First-principles data

## adsorbate-free Ir (111) facet, surface Ir atom (bonded to 9 Ir, and to O and C of the adsorbate; 0.1 Å above the adsorbate-free surface's top heavy atom) beside intact adsorbed CoCp(CO)2, coverage = 0.98/nm2
r²SCAN ΔSCF on r²SCAN+rVV10 geometries results
remark: its lab check passed, but had no case like this; partly dissociated, with a bond stretched by over 18%; at best metastable, as a reacted form is lower
Ir 4f7/2 binding energy (referenced to the Fermi level, calibrated to one measured line): 60.59 eV
EB(Ir 4f7/2) − EB(substrate Ir 4f7/2): -0.22 eV
Ir 4f7/2 core-level shift excluding final-state screening, relative to the same line of the substrate: -0.23 eV
Ir 4f7/2 core-level shift from the substrate line (final-state part only): 0.01 eV